DFT results

[RPBE//r2SCAN+rVV10] initially clean Cu(110) after adsorption of 1.4 F atoms per nm², reaction HF(g) → F(surface) + 1/2 H2(g), 0.72 nm² cell (remark: r2SCAN+rVV10 missed its lab check): mean reaction energy (from zero up to this coverage) = -0.18 eV
[rev-vdW-DF2//r2SCAN+rVV10] rearranged configuration of the OH-covered amorphous SiO₂ surface after exchange of 2.8 OH groups per nm² for F, reaction OH(surface) + 1/2 F2(g) → F(surface) + 1/2 O2(g) + 1/2 H2(g), 1.45 nm² cell (remark: not checked against measurements; one patch of a glass that a learned potential made): mean reaction energy (from zero up to this coverage) = -0.61 eV
[r2SCAN+rVV10] initially bare wurtzite-structure ZnO(10-10) in which each of 4.5 O per nm² has been replaced by 2 F, reaction O(surface) + F2(g) → 2 F(surface) + 1/2 O2(g), 1.34 nm² cell (remark: not checked against measurements): mean reaction energy (from zero up to this coverage) = -4.75 eV
[RPBE//r2SCAN+rVV10] initially unpassivated TiN(100) with bromine adsorbed to an areal density of 8.4 atoms/nm², reaction 1/2 Br2(g) → Br(surface), 0.71 nm² cell (remark: not checked against measurements): mean reaction energy (from zero up to this coverage) = -1.12 eV, mean reaction energy (from 5.6 per nm² up to this coverage) = -0.16 eV
[RPBE//r2SCAN+rVV10] initially bare bixbyite Y₂O₃(111) surface at an adsorbed HF coverage of 3.1 nm⁻², reaction HF(g) → HF(surface, split or whole), 1.94 nm² cell (remark: not checked against measurements): mean reaction energy (from zero up to this coverage) = -1.99 eV, mean reaction energy (from 1.5 per nm² up to this coverage) = -1.57 eV
[RPBE//r2SCAN+rVV10] initially clean Rh(111) after adsorption of 8.0 H atoms per nm², reaction 1/2 H2(g) → H(surface), 0.75 nm² cell (remark: r2SCAN+rVV10 missed its lab check; its electronic state is in doubt; r2SCAN+rVV10's magnetism here may be an artefact): mean reaction energy (from zero up to this coverage) = -0.35 eV, mean reaction energy (from 5.4 per nm² up to this coverage) = -0.32 eV
[r2SCAN+rVV10] AlN(0001), with NH2 on three in four of the top Al atoms and NH3 on the rest, after replacing 9.0 NH2 per nm² by F, reaction NH2(surface) + HF(g) → F(surface) + NH3(g), 1.00 nm² cell (remark: not checked against measurements; the polar slab has an unscreened field): mean reaction energy (from zero up to this coverage) = -1.39 eV, mean reaction energy (from 6.0 per nm² up to this coverage) = -1.08 eV
[RPBE//r2SCAN+rVV10] initially clean Al(100) after adsorption of 3.1 F atoms per nm², reaction HF(g) → F(surface) + 1/2 H2(g), 1.27 nm² cell (remark: r2SCAN+rVV10 missed its lab check; a rebuilt layer, which a real surface needn't reach): mean reaction energy (from zero up to this coverage) = -1.43 eV
[HSE06//r2SCAN+rVV10] initially bare Si0.5Ge0.5(100), with buckled dimers (p(2×2)), after adsorbing 3.3 HF per nm², reaction HF(g) → HF(surface, split or whole), 1.23 nm² cell (remark: r2SCAN+rVV10 missed its lab check on metals; one random arrangement of the alloy): mean reaction energy (from zero up to this coverage) = -2.54 eV, mean reaction energy (from 1.6 per nm² up to this coverage) = -2.59 eV
[HSE06//r2SCAN+rVV10] Cl-substituted hydroxylated α-Al₂O₃(0001), initially 15.3 bridging OH per nm², with 10.2 per nm² of them replaced by Cl, reaction OH(surface) + HCl(g) → Cl(surface) + H2O(g), 1.37 nm² cell (remark: not checked against measurements; a rebuilt layer, which a real surface needn't reach): mean reaction energy (from zero up to this coverage) = 0.30 eV, mean reaction energy (from 5.1 per nm² up to this coverage) = 0.35 eV
[rev-vdW-DF2//r2SCAN+rVV10] (2×1)-reconstructed Si(100) with one H on every dimer atom after H→I exchange of 5.1 per nm², reaction H(surface) + HI(g) → I(surface) + H2(g), 1.18 nm² cell (remark: r2SCAN+rVV10 missed its lab check on metals): mean reaction energy (from zero up to this coverage) = -0.89 eV, mean reaction energy (from 3.4 per nm² up to this coverage) = -0.74 eV
[r2SCAN+rVV10] initially unpassivated InP(110) with fluorine adsorbed to an areal density of 16.3 atoms/nm², reaction 1/2 F2(g) → F(surface), 1.47 nm² cell (remark: this method missed its lab check on metals; a rebuilt layer, which a real surface needn't reach): mean reaction energy (from zero up to this coverage) = -3.50 eV, mean reaction energy (from 12.2 per nm² up to this coverage) = -3.37 eV
[HSE06//r2SCAN+rVV10] rearranged form of amorphous Si3N4 with NH2 and NH, after replacing 3.4 NH2 per nm² by Cl, reaction NH2(surface) + 1/2 Cl2(g) → Cl(surface) + 1/2 N2(g) + H2(g), 1.16 nm² cell (remark: not checked against measurements; a rebuilt layer, which a real surface needn't reach; its edge-sharing tetrahedra may be unusually reactive; one patch of a glass that a learned potential made): mean reaction energy (from zero up to this coverage) = -0.23 eV
[RPBE//r2SCAN+rVV10] initially bare Mo(100), after adsorbing 15.2 S per nm², reaction H2S(g) → S(surface) + H2(g), 0.79 nm² cell (remark: r2SCAN+rVV10 missed its lab check; a rebuilt layer, which a real surface needn't reach; r2SCAN+rVV10's magnetism here may be an artefact): mean reaction energy (from zero up to this coverage) = -1.52 eV
[rev-vdW-DF2//r2SCAN+rVV10] initially bare NiAl(110), after adsorbing 4.3 O per nm², reaction 1/2 O2(g) → O(surface), 0.92 nm² cell (remark: r2SCAN+rVV10 missed its lab check): mean reaction energy (from zero up to this coverage) = -3.52 eV, mean reaction energy (from 1.1 per nm² up to this coverage) = -3.63 eV
[rev-vdW-DF2//r2SCAN+rVV10] 4H-SiC(0001), with one H on each top Si atom, after replacing 9.2 H per nm² by F, reaction H(surface) + 1/2 F2(g) → F(surface) + 1/2 H2(g), 0.98 nm² cell (remark: r2SCAN+rVV10 missed its lab check on metals; a rebuilt layer, which a real surface needn't reach; on the hexagonally stacked one of this polytype's two terraces): mean reaction energy (from zero up to this coverage) = -3.98 eV
[HSE06//r2SCAN+rVV10] pristine rutile TiO₂(110) after substitution of 2 Cl for each of 5.2 O/nm², reaction O(surface) + 2 HCl(g) → 2 Cl(surface) + H2O(g), 1.15 nm² cell (remark: not checked against measurements; a rebuilt layer, which a real surface needn't reach; sensitive to the slab's thickness): mean reaction energy (from zero up to this coverage) = -0.36 eV, mean reaction energy (from 3.5 per nm² up to this coverage) = 0.07 eV
[RPBE//r2SCAN+rVV10] m-HfO₂(001) with 7.6 bridging OH nm⁻², after F substitution of 1.9 OH nm⁻², reaction OH(surface) + HF(g) → F(surface) + H2O(g), 1.05 nm² cell (remark: not checked against measurements): mean reaction energy (from zero up to this coverage) = -0.56 eV, mean reaction energy (from 0.9 per nm² up to this coverage) = -0.56 eV
[rev-vdW-DF2//r2SCAN+rVV10] initially clean Ge(100)-p(2×2) with buckled dimers after adsorption of 12.5 F atoms per nm², reaction 1/2 F2(g) → F(surface), 1.28 nm² cell (remark: r2SCAN+rVV10 missed its lab check on metals; a rebuilt layer, which a real surface needn't reach): mean reaction energy (from zero up to this coverage) = -3.32 eV, mean reaction energy (from 9.4 per nm² up to this coverage) = -3.17 eV
[rev-vdW-DF2//r2SCAN+rVV10] HF-covered GaN(10-10) (3.0 HF/nm², initially bare), reaction HF(g) → HF(surface, split or whole), 0.99 nm² cell (remark: not checked against measurements): mean reaction energy (from zero up to this coverage) = -2.62 eV, mean reaction energy (from 2.0 per nm² up to this coverage) = -2.36 eV
[rev-vdW-DF2//r2SCAN+rVV10] 2D MoS₂ (one monolayer thick) after swapping 5.7 S atoms per square nanometre for O, reaction S(surface) + 1/2 O2(g) → O(surface) + 1/2 S2(g), 1.40 nm² cell (remark: not checked against measurements): mean reaction energy (from zero up to this coverage) = -0.43 eV
[r2SCAN+rVV10] initially bare α-MoO₃(010) slab carrying 1.5 adsorbed HF per nm², reaction HF(g) → HF(surface, split or whole), 1.29 nm² cell (remark: not checked against measurements; the slab may be too thin): mean reaction energy (from zero up to this coverage) = -0.38 eV, mean reaction energy (from 0.8 per nm² up to this coverage) = -0.45 eV
[rev-vdW-DF2//r2SCAN+rVV10] initially clean diamond(100)-(2×1) with symmetric dimers after adsorption of 4.0 F atoms per nm², reaction 1/2 F2(g) → F(surface), 1.01 nm² cell (remark: r2SCAN+rVV10 missed its lab check on metals; r2SCAN+rVV10's magnetism here may be an artefact): mean reaction energy (from zero up to this coverage) = -3.77 eV, mean reaction energy (from 2.0 per nm² up to this coverage) = -3.77 eV
[RPBE//r2SCAN+rVV10] initially clean Ru(0001) after adsorption of 7.9 N atoms per nm², reaction 1/2 N2(g) → N(surface), 0.76 nm² cell (remark: r2SCAN+rVV10 missed its lab check): mean reaction energy (from zero up to this coverage) = -0.21 eV, mean reaction energy (from 5.3 per nm² up to this coverage) = 0.28 eV
[RPBE//r2SCAN+rVV10] rearranged configuration of the OH-covered amorphous InGaZnO₄ surface after exchange of 1.7 OH groups per nm² for F, reaction OH(surface) + 1/2 F2(g) → F(surface) + 1/2 O2(g) + 1/2 H2(g), 1.16 nm² cell (remark: not checked against measurements; one patch of a glass that a learned potential made): mean reaction energy (from zero up to this coverage) = -0.86 eV
[HSE06//r2SCAN+rVV10] reconstructed clean β-Ga₂O₃(010) surface after adsorption of 2.9 HBr molecules per nm², reaction HBr(g) → HBr(surface, split or whole), 1.37 nm² cell (remark: not checked against measurements): mean reaction energy (from zero up to this coverage) = -2.38 eV, mean reaction energy (from 0.7 per nm² up to this coverage) = -2.39 eV
[rev-vdW-DF2//r2SCAN+rVV10] initially bare Ir(111), after adsorbing 3.9 Br per nm², reaction 1/2 Br2(g) → Br(surface), 0.76 nm² cell (remark: r2SCAN+rVV10 missed its lab check): mean reaction energy (from zero up to this coverage) = -1.73 eV, mean reaction energy (from 1.3 per nm² up to this coverage) = -1.69 eV
[r2SCAN+rVV10] initially clean Pd(110) after adsorption of 7.0 Cl atoms per nm², reaction 1/2 Cl2(g) → Cl(surface), 0.86 nm² cell (remark: this method missed its lab check; its electronic state is in doubt; r2SCAN+rVV10's magnetism here may be an artefact): mean reaction energy (from zero up to this coverage) = -2.00 eV, mean reaction energy (from 4.7 per nm² up to this coverage) = -1.73 eV
[r2SCAN+rVV10] NiSi(010) (Pnma, b < a and b < c) with 3.5 F atoms per nm² adsorbed on the clean surface, reaction F(g) → F(surface), 1.13 nm² cell (remark: not checked against measurements; the starting surface has a lower form): mean reaction energy (from zero up to this coverage) = -5.53 eV